Simulation summary

Formula & Symmetry & Functional & Result \\
\hline
Ag1 Cl4 Cu3 & I-42m & DFT-HSE06 & density 4.181 g/cm³; mean distance to the nearest neighbour 2.393 Å; lattice constant a 5.612 Å; lattice constant c 11.11 Å; mean distance from the Cu site to its 4 nearest neighbours 2.367 Å \\
Cd1 In1 Rh2 & P4/mmm & DFT-r2SCAN & density 11.02 g/cm³; mean distance to the nearest neighbour 2.754 Å; lattice constant a 3.191 Å; lattice constant c 6.407 Å; mean distance from the Cd site to its 8 nearest neighbours 2.794 Å \\